Computed values

When the reaction Ru(EtCp)(dmpd)* → Ru(dmpd)* + (EtCp)* on Ru(0001) precovered with 5.0 H per nm² (1.59 nm² cell, dmpd: 2,4-dimethylpentadienyl) is calculated with harmonic transition-state theory on RPBE//rev-vdW-DF2 (remark: the search may have missed a lower arrangement of the layer; DFT didn't follow the whole path; the saddle is mainly another motion than the bond's breaking; may be too fast, as any rise to the separated fragments isn't counted; the reactant is unbound in this method, so this means little), the log10 of the forward rate constant in s⁻¹ (200 °C) is -1.0, the log10 of the forward rate constant in s⁻¹ (300 °C) is 1.4 and the log10 of the forward rate constant in s⁻¹ (400 °C) is 3.2.
We ran harmonic transition-state theory on RPBE//rev-vdW-DF2 on the reaction BH2* → BH* + H* on Mo(321) and found that its log10 of the forward rate constant in s⁻¹ (200 °C) is 10.2, its log10 of the forward rate constant in s⁻¹ (300 °C) is 10.7, its log10 of the forward rate constant in s⁻¹ (400 °C) is 11.1 and its log10 of the backward rate constant in s⁻¹ (300 °C, per site at unit coverages) is 8.9.